First-principles data

pristine Pd-terminated (11-20) surface of Fe₂P-type Pd₂Si, surface termination: first layer 0.69 Å above second layer ((Si)), primitive in-plane cell | r2SCAN + Boltzmann transport (remark: this method missed its lab check on pure metals) | 1 − p, with p the Fuchs specularity parameter (0 for specular reflection): 0.256 | current-direction-averaged slope of film resistivity versus inverse thickness per surface, thick-film limit: 8.38 μΩ cm nm | thickness-normalized surface resistivity contribution, Δρ·t per surface, thick film, [0001] current direction: 5.97 μΩ cm nm | thickness-normalized surface resistivity contribution, Δρ·t per surface, thick film, [1-100] current direction: 10.80 μΩ cm nm | surface diffuseness 1 − p of the unrelaxed structure (0 = fully specular): 0.274 | Δρ·d per surface, thick-film limit, p = 0: 32.79 μΩ cm nm
otherwise Cl-saturated Si(001)(2×1), reaction Cl* + H* → HCl(g) (recombinative desorption) at the two atoms of one dimer (Si-Cl and Si-H), surface cell area 2.36 nm² | transition-state theory on rev-vdW-DF2//r2SCAN+rVV10 (remark: r2SCAN+rVV10 missed its lab check on barriers; the products lie above the transition state; the saddle may be that of another motion) | log10 of the rate constant in s⁻¹ at 400 °C: -3.6 | log10 of the rate constant in s⁻¹ at 600 °C: 0.5 | log10 of the rate constant in s⁻¹ at 800 °C: 3.1 | log10 of the rate constant in s⁻¹ at 1000 °C: 4.8
bare W(110), reaction HfCl4 → HfCl3* + Cl*, 1.13 nm² cell | rev-vdW-DF2//r2SCAN+rVV10 (remark: not checked against measurements; other bonds change too) | reaction energy with the products still adsorbed, referenced to the separated reactants: -2.66 eV
freestanding ZrO₂ membrane with (001) faces and 6 cation layers, derived from the polar oIII polymorph (Pca2_1), polar c axis, 1 O replaced by NH per 27 Å² cell on each surface, faces labeled by the as-cut polarization | one-shot HSE06 on r2SCAN+rVV10 orbitals and geometries (remark: not checked against measurements) | energy of the parent bulk crystal relative to the bulk monoclinic (P21/c) phase: 62.4 meV per cation
gaseous BiBr | ωB97M-V//PBE0-D3(BJ) (remark: spin-orbit coupling is treated only roughly) | ground-state spin multiplicity, M = 2S + 1: 3
a-In–Ga–Zn–O with cation ratio In:Ga:Zn = 2:2:1, O atom (bonded to 2 Ga and 1 Zn; 3.15 Å from the defect) at interstitial H (charge -1; as a hydroxyl; nearest metals In at 2.5 Å, Zn at 2.5 Å, In at 2.9 Å, Zn at 3.0 Å and In at 3.2 Å) | DFT-r2SCAN (remark: not checked against measurements; a learned potential made the glass; metals trap two of the electrons, and in HSE06 such forms are almost never as stable as charge +1; includes a lasting rearrangement of the glass; without the cell's charged background, about 0.2 eV higher per unit of positive charge; with the core hole its sign may differ) | initial-state contribution to the O 1s binding energy shift from the average over O atoms in the defect-free film: -0.21 eV | initial-state chemical shift of the O 1s XPS binding energy from the same atom's defect-free value: -0.38 eV
amorphous InGaZnO4 (cooled at 270 K/ps), Zn atom (bonded to 4 O and 1 H; to 5 O without the defect; 1.80 Å from the defect) at an O vacancy holding one H (charge +1; as H on metal; the missing O was bonded to 2 In, 1 Ga and 1 Zn; nearest metals In at 2.0 Å, Zn at 2.2 Å, In at 2.8 Å, Ga at 3.3 Å and Ga at 3.5 Å) | DFT-r2SCAN (remark: such values missed their lab check; a learned potential made the glass; includes a lasting rearrangement of the glass) | ⁶⁷Zn NQCC (C_Q): -12.4 MHz | electric field gradient asymmetry parameter: 0.80
the reaction Mo((CH3)3CN)* + O* → Mo(CH3C(CH2)(CH3)N)* + OH* on Mo(321) | r2SCAN+rVV10//rev-vdW-DF2 (remark: the same calculation in rev-vdW-DF2 missed its lab check) | E_a relative to separately adsorbed reactants: 1.72 eV
AlMe2Cl adsorbed on GaN(10-10), with one NH2 on each top Ga and one H on each top N, molecular adsorption, coverage 1.01 nm⁻² | HSE06-D3//r2SCAN+rVV10 (remark: not checked against measurements) | adsorption energy referenced to half a gas-phase [AlMe2Cl]2 molecule: -1.37 eV
freestanding HfO₂ membrane with (110) faces and 8 cation layers, derived from the polar oIII polymorph (Pca2_1), polar axis ∥ c, 3 O_ads (peroxide)/36 Å² on each face | r2SCAN+rVV10 (remark: not checked against measurements) | ⟨d_bond⟩ in cation layer 7 from the higher-E_vac face: 2.130 Å | ⟨d_bond⟩ in cation layer 8 from the higher-E_vac face: 2.104 Å
amorphous indium zinc oxide with an atomic In:Zn ratio of 2:1, In atom (bonded to 4 O; 3.57 Å from the defect) at an O vacancy holding one H (charge +1; as H on metal; the missing O was bonded to 3 In; nearest metals In at 2.0 Å, In at 2.1 Å, In at 2.8 Å, In at 3.3 Å and In at 3.7 Å) | DFT-r2SCAN (remark: not checked against measurements; a learned potential made the glass; without the cell's charged background, about 0.2 eV higher per unit of positive charge; with the core hole its sign may differ) | initial-state contribution to the In 1s binding energy shift from the average over In atoms in the defect-free film: 0.42 eV | initial-state chemical shift of the In 1s XPS binding energy from the same atom's defect-free value: 0.01 eV
an isolated pair of neutral In and Ta atoms, lowest electronic state found, relative to the separate atoms | scalar-relativistic LDA (remark: not checked against measurements; lacks spin-orbit coupling, which matters here) | pair potential V(r) at r = 1.8 Å: 7.699 eV | pair potential V(r) at r = 2 Å: 1.855 eV | pair potential V(r) at r = 2.2 Å: -0.639 eV | pair potential V(r) at r = 2.4 Å: -1.961 eV | pair potential V(r) at r = 2.6 Å: -2.522 eV
gas-phase reaction HfF(OMe)3 → Hf(OMe)3 + F | CCSD(T)//PBE0-D3(BJ) (remark: not checked against measurements) | bond dissociation enthalpy (BDE) at 298 K: 668.4 kJ mol⁻¹
PtAl (P213), Al on Pt's site | DFT-r2SCAN | ΔV_rel, 128-site supercell: 3.5 Å^3
gas-phase reaction Ga(acac)3 + H2O → Ga(OH)(acac)2 + Hacac, acac: acetylacetonato | transition-state theory on r2SCAN-D4//PBE0-D3(BJ) (remark: not checked against measurements; a lower saddle may have been missed; the barrier from the reactants' complex may be much higher) | base-10 logarithm of the per-molecule reaction rate in s⁻¹ at 200 °C and p(co-reactant) = 100 Pa: -6.0 | base-10 logarithm of the per-molecule reaction rate in s⁻¹ at 300 °C and p(co-reactant) = 100 Pa: -4.5 | base-10 logarithm of the per-molecule reaction rate in s⁻¹ at 400 °C and p(co-reactant) = 100 Pa: -3.5
clean Si(001)-2×1, strained by −3.0% in its plane, reaction C (adatom) + Si (top layer) → C (top layer) + Si (adatom) (incorporation of an adatom), 2.22 nm² cell | HSE06-D3(BJ)//r2SCAN+rVV10 (remark: not checked against measurements) | E_incorp (negative if energetically favourable): -0.75 eV
tetragonal zirconium silicate (No. 141), Kᵢ center | DD-RSH-CAM (remark: a lower state may be missing; the carriers may be the host's own; a further charge may be stable; this method missed its lab check) | highest stable charge state: 1 e | lowest stable charge state: 0.00 e
cubic scandium trialuminide (No. 221), O atoms dispersed at random in the lattice interstices, c = 5.8/100 per lattice site, no phonons, direction-averaged | r2SCAN + Kubo-Greenwood on PBEsol geometries (remark: not checked against measurements) | ρ_res: 84.6 micro-ohm cm | residual resistivity per unit defect concentration: 15 μΩ cm per % of sites
lone tungsten atom on a free-standing one-layer GaSe membrane with one missing Se atom in the top face | r2SCAN+rVV10 (remark: not checked against measurements; a trap on the path costs more to leave; assumes that the spin changes freely; leaving the opening costs more) | through-layer migration barrier for an atom landing on the upper face, relative to its landing site: 2.57 eV | E_b(bottom→top) through the sheet, referenced to the landing site: 3.74 eV
metathesis reaction Ti(CH₃)Cl₃ + AlH₃ → TiHCl₃ + AlH₂(CH₃) in the gas phase | CCSD(T)//ωB97X-D3(BJ) (remark: not checked against measurements; a lower saddle may exist; its basis overbinds saddles with such heavy atoms, so the barrier is probably too low) | enthalpy of the singlet transition state for step 1 of 2 relative to the separated reactants at 298 K: 0.5 kJ mol⁻¹
Σ7 (41-50)[0001] symmetric tilt grain boundary in hcp Ru | DFT-r2SCAN (remark: not checked against measurements) | separation energy: 4.73 J/m²
Cl at the Σ9 symmetric tilt grain boundary with [1-10] tilt axis and (114) habit plane in fcc Cu, one solute per 1.08 nm² of boundary area | DFT-r2SCAN (remark: not checked against measurements) | free-surface segregation energy, ΔE_seg^FS, relative to substitutional solute in bulk Cu, for the lowest-energy site on either fracture surface (negative = segregation favored): -4.02 eV
gaseous Zn(OSiMe3)2, name: bis(trimethylsiloxo)zinc | ωB97X-D3(BJ) | ZPVE: 6.306 eV
Si3Ge (P-4m2) with B on 4.17% of the Si sites (1.5×10²¹ cm⁻³), ordered alloy, periodic array of neutral dopants, site beside 4 Si, at the undoped r2SCAN lattice, site symmetry -42m, no spin-orbit coupling | DFT-r2SCAN (remark: not checked against measurements; another form is close in energy, and other methods may prefer it) | hole–dopant scattering potential (rms matrix element × cell volume) for states 0.81 Å⁻¹ apart and 0.34 eV from the band edge: 4 eV Å³